Calculated properties

AlRhRuTi (F4̄3m, No. 216) was studied in RPA@r²SCAN, where its ΔEf equals -1.0 eV atom⁻¹.

Pb₆S₅Se (C2/m, No. 12) was studied in DFT-LDA (remark: doubtful: it includes the strain energy of another functional's geometry), where its ΔEf equals -0.6 eV atom⁻¹.

Within GGA-PBEsol, AsIRa₂ (R3̄m, No. 166) is found to have a ΔEf of -1.4 eV atom⁻¹.

Within SCAN+rVV10, AlC₄Nb₆Ru (P6̄m2, No. 187) (remark: doubtful: it includes the strain energy of another functional's geometry) is found to have a ΔEf of -0.6 eV atom⁻¹.

Within r²SCAN, In₂LuY₃Zn₂ (I4mm, No. 107) is found to have a ΔEf of -0.5 eV atom⁻¹.

Al₂Mg₆N (Fm3̄m, No. 225) was studied in rev-vdW-DF2, where its ΔEf equals -0.2 eV atom⁻¹.

Cl₆HgPdTl₂ (C2/m, No. 12) was studied in mBEEF (remark: doubtful: it includes the strain energy of another functional's geometry), where its ΔEf equals -0.9 eV atom⁻¹.

As₂Au₄Sr (R3̄m, No. 166) was studied in r²SCAN+SOC, where its ΔEf equals -0.3 eV atom⁻¹.

MgCdTe2 (Pmn21) was studied in SevenNet-l3i5 (machine-learned potential), where its ΔEf equals -0.7 eV atom⁻¹.

Within optPBE-vdW, ordered AgIn₀.₅Al₀.₅OSe (P1, No. 1) is found to have a ΔEf of -1.0 eV atom⁻¹.

BaLi₂Te₂ (I4/mmm, No. 139) was studied in r²SCAN, where its ΔEf equals -1.5 eV atom⁻¹.

Within r²SCAN+D3(BJ), Cd3HgO4 (P2/m) is found to have a ΔEf of -1.0 eV atom⁻¹.

FeHgZr₂ (P4/mmm, No. 123) was studied in GGA-PBEsol, where its ΔEf equals -0.2 eV atom⁻¹.

Within r²SCAN+SOC, ordered Ti₀.₅Zr₀.₅TaSi (I4mm, No. 107) is found to have a ΔEf of -0.6 eV atom⁻¹.

CNTaV₃ (Cm, No. 8) was studied in PET-OMat-S (machine-learned potential) (remark: doubtful: the cells may differ in a second way, such as a distortion that only some of them made, so their differences needn't come from the stated change), where its ΔEf equals -0.7 eV atom⁻¹.

YGa2Ge2 (P-3m1) was studied in MS2 (remark: doubtful: it includes the strain energy of another functional's geometry), where its ΔEf equals -0.4 eV atom⁻¹.